Calculated properties

SiSn in Pmma; LDA (remark: without LO-TO splitting); highest optical phonon frequency at Γ: 418 cm⁻¹
TaWCo6 in P4/mmm, +1.6% biaxial strain in the (001) plane; r2SCAN; mean atomic volume: 11.7 Å^3/atom
ordered In0.125Ga0.25Al0.625N in P-42m, -0.5% equibiaxial strain in (001); PBE; conduction-band effective mass: 0.24 mₑ
barium zirconium tin oxide Ba2ZrSnO6 in P4/mmm, +0.5% equibiaxial strain in (001); rigid-ion Morse (force field); lowest optical phonon frequency at Γ (imaginary shown as negative): 95.36 cm⁻¹
FeCoNi in P3m1, -2% uniaxial strain along [0001]; PBEsol; density of states within about 0.2 eV of the Fermi energy: 1.301 states/eV per atom; Fermi-surface average of v_F: 2.331 10⁵ m/s; spin polarization around the Fermi energy: -60.05 %; largest local magnetic moment (spin contribution): 2.331 μ_B; strain energy: 4.920 meV/atom; uniaxial stress (tension positive): -6.713 GPa
Sn2S3Se in P3m1, at 2 GPa; PBE0@PBE; calculated E_g (direct): 2.364 eV
CdI2 (cadmium iodide), sheet; HSE06; ionization potential (IP): 6.95 eV
TaSi5Ge6 in C2; PET-OMAD-S (machine-learned potential); G_VRH: 27.05 GPa; aggregate Young's modulus Y (VRH): 72.53 GPa; Poisson's ratio from the Hill-averaged bulk and shear moduli: 0.341; aggregate compressional wave velocity V_P: 4.850 km s⁻¹; transverse sound velocity v_t of the polycrystalline aggregate: 2.384 km s⁻¹; Debye temperature Θ_D from the average sound velocity: 284.4 K
Ga3Sb2As in P3m1; PBEsol; mean atomic volume: 26.6 Å^3/atom
Pt2BC2 in I4/mmm; SevenNet-l3i5 (machine-learned potential); bulk modulus B_0: 258 GPa
Mn-Fe compound MnFe3 in C2/m; PET-OMat-S (machine-learned potential); ΔH_f: 0.07 eV/atom
FePt2Ni in P4/mmm; RPBE; density of states within about 0.2 eV of the Fermi energy: 1.119 states/eV per atom; Fermi-surface average of v_F: 3.346 10⁵ m/s; spin polarization around the Fermi energy: -58.44 %; largest local magnetic moment (spin contribution): 3.068 μ_B